Calculated properties

According to B3LYP-D3(BJ) saddle energies with OrbMol vibrations in Eyring rates, HF/TFA (250 °C, 15000 Pa) (remark: the pressure is the additive's, beside 1,000 Pa of HF) has a relative contribution of the additive-assisted pathway to the total nitride etch rate of 0.98 and a log10 of the selectivity ratio in favor of nitride of 4.57.

According to B3LYP-D3(BJ) saddle energies with OrbMol vibrations in Eyring rates, HF with O=C(O)C(F)(F)C(F)(F)F, 265 °C, 3000 Pa (remark: the pressure is the additive's, beside 1,000 Pa of HF) has a relative contribution of the additive-assisted pathway to the total nitride etch rate of 0.83, a log10 nitride ER (nm/min) of -1.99 and a log10 of the selectivity ratio in favor of nitride of 3.40.